Crystal, Case, Theory, Remark, Result
amorphous gallium zinc oxide with an atomic Ga:Zn ratio of 1:5, "O atom (bonded to 1 Ga and 3 Zn; 3.68 Å from the defect) at interstitial H (charge +1; as a hydroxyl; nearest metals Zn at 2.4 Å, Zn at 2.4 Å, Zn at 2.6 Å, Zn at 2.8 Å and Zn at 2.8 Å)", HSE06 on r2SCAN geometries, such values missed their lab check; a learned potential made the glass; includes a lasting rearrangement of the glass, ¹⁷O quadrupole coupling C_Q (eQV_zz/h) 3.40 MHz
glassy Ga2O3, "O atom (bonded to 3 Ga; 2.72 Å from the defect) at interstitial H (charge +1; as a hydroxyl; nearest metals Ga at 2.4 Å, Ga at 2.6 Å, Ga at 2.6 Å, Ga at 3.1 Å and Ga at 3.4 Å)", r2SCAN, such values missed their lab check; a learned potential made the glass; includes a lasting rearrangement of the glass, ¹⁷O quadrupole coupling C_Q (eQV_zz/h) 5.78 MHz; EFG asymmetry parameter η 0.13
"amorphous multicomponent oxide with In, Ga and Zn cations in a mole ratio of 1:3:2", "O atom (bonded to 1 In and 2 Zn; 4.00 Å from the defect) at interstitial H (charge +1; as a hydroxyl; nearest metals Ga at 2.5 Å, In at 2.6 Å, Zn at 2.7 Å, Ga at 2.9 Å and Ga at 3.3 Å)", HSE06 on r2SCAN geometries, such values missed their lab check; a learned potential made the glass, ¹⁷O quadrupole coupling C_Q (eQV_zz/h) 4.67 MHz
amorphous indium gallium oxide with an atomic In:Ga ratio of 3:1, "O atom (bonded to 1 In and 2 Ga at 1.86 to 2.25 Å), defect-free quenched configuration #2", HSE06 on r2SCAN geometries, such values missed their lab check; a learned potential made the glass, ¹⁷O quadrupole coupling C_Q (eQV_zz/h) 4.35 MHz
amorphous gallium zinc oxide with an atomic Ga:Zn ratio of 2:1, "O atom (bonded to 2 Ga and 1 Zn; 2.63 Å from the defect) at an O vacancy holding one H (charge -1; as H on metal; the missing O was bonded to 3 Ga; nearest metals Ga at 1.8 Å, Ga at 2.4 Å, Ga at 2.5 Å, Ga at 2.6 Å and Zn at 3.0 Å)", LAK on r2SCAN geometries, "such values missed their lab check; a learned potential made the glass; metals trap two of the electrons, and in HSE06 such forms are almost never as stable as charge +1", ¹⁷O quadrupole coupling C_Q (eQV_zz/h) 4.60 MHz
amorphous In-Ga-Zn oxide (In:Ga:Zn = 5:1:3), "O atom (bonded to 3 In and 1 Ga at 1.88 to 2.41 Å), defect-free, quenched sample 1", r2SCAN, such values missed their lab check; a learned potential made the glass, ¹⁷O quadrupole coupling C_Q (eQV_zz/h) 3.51 MHz; EFG asymmetry parameter η 0.66
low-density non-crystalline InGaZnO4 (mass density 5.24 g/cm³), "O atom (bonded to 2 In and 2 Zn; 2.55 Å from the defect) at interstitial H (charge -1; as H on metal; nearest metals In at 1.8 Å, Zn at 2.0 Å, Zn at 2.4 Å, Zn at 2.5 Å and In at 3.2 Å)", HSE06 on r2SCAN geometries, such values missed their lab check; a learned potential made the glass; usually not the lowest form at this charge, ¹⁷O quadrupole coupling C_Q (eQV_zz/h) 2.20 MHz
amorphous In-Ga-Zn oxide (In:Ga:Zn = 1:2:1), "O atom (bonded to 1 In, 1 Ga and 1 Zn; 2.72 Å from the defect) at an O vacancy holding two H (charge +2; as one H on metal and a hydroxyl; the missing O was bonded to 1 In, 2 Ga and 1 Zn; nearest metals Zn at 1.8 Å, In at 2.0 Å, Ga at 2.4 Å, Ga at 2.8 Å and Ga at 3.2 Å)", r2SCAN, such values missed their lab check; a learned potential made the glass; includes a lasting rearrangement of the glass, ¹⁷O quadrupole coupling C_Q (eQV_zz/h) 5.14 MHz; EFG asymmetry parameter η 0.40
"amorphous multicomponent oxide with In, Ga and Zn cations in a mole ratio of 10:1:1", "O atom (bonded to 4 In at 2.17 to 2.59 Å), defect-free quenched configuration #2", LAK on r2SCAN geometries, such values missed their lab check; a learned potential made the glass, ¹⁷O quadrupole coupling C_Q (eQV_zz/h) 2.62 MHz
"amorphous multicomponent oxide with In, Ga and Zn cations in a mole ratio of 2:1:2", "O atom (bonded to 3 In and 1 Zn; 3.50 Å from the defect) at interstitial H (charge -1; as H on metal; nearest metals In at 1.8 Å, Zn at 1.8 Å, In at 3.0 Å, Zn at 3.1 Å and Zn at 3.2 Å)", r2SCAN, such values missed their lab check; a learned potential made the glass; usually not the lowest form at this charge, ¹⁷O quadrupole coupling C_Q (eQV_zz/h) -2.17 MHz; EFG asymmetry parameter η 0.65
amorphous In-Ga-Zn oxide (In:Ga:Zn = 4:2:3), "O atom (bonded to 2 In and 2 Ga; 2.98 Å from the defect) at an O vacancy holding one H (charge +1; as H on metal; the missing O was bonded to 3 In and 1 Zn; nearest metals In at 2.1 Å, In at 2.3 Å, Zn at 2.3 Å, In at 2.4 Å and Zn at 3.2 Å)", HSE06 on r2SCAN geometries, such values missed their lab check; a learned potential made the glass, ¹⁷O quadrupole coupling C_Q (eQV_zz/h) 3.15 MHz
amorphous In-Zn oxide (In:Zn = 1:2), "O atom (bonded to 2 In and 2 Zn at 1.90 to 2.09 Å), defect-free, quenched sample 2", LAK on r2SCAN geometries, such values missed their lab check; a learned potential made the glass, ¹⁷O quadrupole coupling C_Q (eQV_zz/h) 2.16 MHz
"amorphous multicomponent oxide with In, Ga and Zn cations in a mole ratio of 1:3:6", "O atom (bonded to 1 In, 1 Ga and 1 Zn; 3.44 Å from the defect) at interstitial H (charge -1; as H on metal; nearest metals Ga at 1.6 Å, In at 2.4 Å, Zn at 2.9 Å, Ga at 2.9 Å and Ga at 3.0 Å)", LAK on r2SCAN geometries, such values missed their lab check; a learned potential made the glass; usually not the lowest form at this charge, ¹⁷O quadrupole coupling C_Q (eQV_zz/h) 5.44 MHz
amorphous In-Ga-Zn oxide (In:Ga:Zn = 2:1:1), "O atom (bonded to 3 In and 1 Ga; 2.50 Å from the defect) at interstitial H (charge +1; as a hydroxyl; nearest metals In at 2.6 Å, In at 2.8 Å, Ga at 2.8 Å, In at 2.9 Å and Ga at 3.1 Å)", r2SCAN, such values missed their lab check; a learned potential made the glass, ¹⁷O quadrupole coupling C_Q (eQV_zz/h) 2.50 MHz; EFG asymmetry parameter η 0.71
amorphous In-Zn oxide (In:Zn = 1:5), "O atom (bonded to 4 Zn; to 1 In and 3 Zn without the defect; 2.23 Å from the defect) at interstitial H (charge -1; as a hydroxyl; nearest metals Zn at 2.4 Å, Zn at 2.5 Å, Zn at 2.5 Å, Zn at 2.5 Å and Zn at 2.6 Å)", r2SCAN, "such values missed their lab check; a learned potential made the glass; it may ionize in a larger cell; metals trap two of the electrons, and in HSE06 such forms are almost never as stable as charge +1", ¹⁷O quadrupole coupling C_Q (eQV_zz/h) 1.95 MHz; EFG asymmetry parameter η 0.64
"amorphous multicomponent oxide with In, Ga and Zn cations in a mole ratio of 4:1:1", "O atom (bonded to 2 In, 1 Ga and 1 Zn; 2.80 Å from the defect) at an O vacancy (charge +2; the missing O was bonded to 3 In and 1 Zn; nearest metals Zn at 2.1 Å, In at 2.4 Å, In at 2.7 Å, In at 2.8 Å and Ga at 3.2 Å)", LAK on r2SCAN geometries, "such values missed their lab check; a learned potential made the glass; includes a lasting rearrangement of the glass; the sign means little, as η is near 1", ¹⁷O quadrupole coupling C_Q (eQV_zz/h) 2.05 MHz
"amorphous multicomponent oxide with In, Ga and Zn cations in a mole ratio of 3:1:2", "O atom (bonded to 1 Ga and 3 Zn at 1.83 to 2.07 Å), defect-free quenched configuration #4", HSE06 on r2SCAN geometries, "such values missed their lab check; a learned potential made the glass; the sign means little, as η is near 1", ¹⁷O quadrupole coupling C_Q (eQV_zz/h) 2.50 MHz
amorphous In-Ga-Zn oxide (In:Ga:Zn = 1:4:1), "O atom (neighbours Ga at 1.91 Å (which has 5 O), Ga at 1.98 Å (6 O), In at 2.13 Å (5 O); 2.95 Å from the defect) at an O vacancy holding one H (charge -1; as H on metal; the missing O was bonded to 3 Ga; nearest metals Ga at 1.8 Å, Ga at 2.2 Å, Ga at 2.4 Å, Ga at 2.8 Å and Zn at 3.2 Å)", r2SCAN, "such values missed their lab check; a learned potential made the glass; it may ionize in a larger cell; metals trap two of the electrons, and in HSE06 such forms are almost never as stable as charge +1", ¹⁷O quadrupole coupling C_Q (eQV_zz/h) 4.61 MHz; EFG asymmetry parameter η 0.35
"amorphous multicomponent oxide with In, Ga and Zn cations in a mole ratio of 1:1:2", "O atom (bonded to 1 In, 1 Ga and 2 Zn; 3.73 Å from the defect) at an O vacancy holding two H (charge 0; as two H on metals; the missing O was bonded to 1 In and 3 Zn; nearest metals Zn at 1.8 Å, In at 2.1 Å, Zn at 2.1 Å, Zn at 2.6 Å and Zn at 3.5 Å)", HSE06 on r2SCAN geometries, such values missed their lab check; a learned potential made the glass, ¹⁷O quadrupole coupling C_Q (eQV_zz/h) 3.51 MHz
amorphous indium gallium oxide with an atomic In:Ga ratio of 1:1, "O atom (bonded to 1 In and 2 Ga; 2.91 Å from the defect) at an O vacancy holding one H (charge -1; as H on metal; the missing O was bonded to 2 In and 1 Ga; nearest metals In at 1.8 Å, In at 2.1 Å, Ga at 2.1 Å, In at 3.7 Å and Ga at 3.7 Å)", HSE06 on r2SCAN geometries, "such values missed their lab check; a learned potential made the glass; metals trap two of the electrons, and in HSE06 such forms are almost never as stable as charge +1", ¹⁷O quadrupole coupling C_Q (eQV_zz/h) 4.58 MHz
"amorphous multicomponent oxide with In, Ga and Zn cations in a mole ratio of 3:2:1", "O atom (neighbours Ga at 1.84 Å (which has 4 O), Zn at 2.14 Å (6 O), In at 2.27 Å (5 O), In at 2.31 Å (6 O); 3.29 Å from the defect) at an O vacancy (charge +2; the missing O was bonded to 2 In, 1 Ga and 1 Zn; nearest metals Zn at 2.5 Å, In at 2.8 Å, Ga at 2.8 Å, In at 3.3 Å and In at 3.5 Å)", HSE06 on r2SCAN geometries, such values missed their lab check; a learned potential made the glass; includes a lasting rearrangement of the glass, ¹⁷O quadrupole coupling C_Q (eQV_zz/h) 3.97 MHz; EFG asymmetry parameter η 0.77
"amorphous multicomponent oxide with In, Ga and Zn cations in a mole ratio of 1:1:4", "O atom (bonded to 1 In and 3 Zn; 2.92 Å from the defect) at an O vacancy (charge 0; the missing O was bonded to 4 Zn; nearest metals Zn at 1.5 Å, Zn at 1.8 Å, Zn at 1.9 Å, Zn at 3.2 Å and Zn at 3.3 Å)", HSE06 on r2SCAN geometries, such values missed their lab check; a learned potential made the glass, ¹⁷O quadrupole coupling C_Q (eQV_zz/h) 4.35 MHz
amorphous gallium zinc oxide with an atomic Ga:Zn ratio of 1:1, "O atom (bonded to 2 Ga and 2 Zn; 2.72 Å from the defect) at an O vacancy holding one H (charge +1; as H on metal; the missing O was bonded to 3 Ga; nearest metals Ga at 1.7 Å, Ga at 2.0 Å, Ga at 2.7 Å, Zn at 3.2 Å and Zn at 3.2 Å)", r2SCAN, such values missed their lab check; a learned potential made the glass, ¹⁷O quadrupole coupling C_Q (eQV_zz/h) 2.05 MHz; EFG asymmetry parameter η 0.55
"amorphous multicomponent oxide with In, Ga and Zn cations in a mole ratio of 3:1:1", "O atom (neighbours Ga at 1.90 Å (which has 4 O), Zn at 1.96 Å (3 O), Zn at 2.11 Å (5 O), In at 2.14 Å (5 O); 2.59 Å from the defect) at an O vacancy holding one H (charge +1; as H on metal; the missing O was bonded to 2 In and 2 Zn; nearest metals Zn at 2.0 Å, In at 2.1 Å, In at 2.4 Å, Zn at 2.6 Å and Zn at 3.1 Å)", HSE06 on r2SCAN geometries, such values missed their lab check; a learned potential made the glass, ¹⁷O quadrupole coupling C_Q (eQV_zz/h) 2.79 MHz; EFG asymmetry parameter η 0.26